DFT results

| formula | space group | theory | mean density of states in a window of roughly ±0.2 eV centred on E_F [states/eV per atom] |
|---|---|---|---|
| CuAu3Hf2 | P4mm, #99 | optB88-vdW | 0.491 |
| CdSn4Te5 | I4 | mTASK | 0.084 |